Within PET-OMat-S (machine-learned potential), Fe5Hf (space group F-43m) (biaxially strained by +2% in the (001) plane) is found to have an average volume per atom of 13.2 Å³ per atom.
Within r2SCAN, PbCoRh2 (space group I4/mmm) (sheared by +4.5% between the [001] and [100] axes) is found to have a net magnetization of 0.62 μB/atom.
Within r2SCAN, HgCdBeS3 (space group Cm) is found to have a heat of formation of -0.69 eV/atom.
Within PBEsol, PtNi (space group R-3m) (spins alternating (0001) planes) is found to have a net magnetization of 0.00 μB/atom. In the lab, PtNi (disordered, Fm-3m) shows a saturation moment per atom of 0.25 μB (disordered, vibrating sample magnetometer).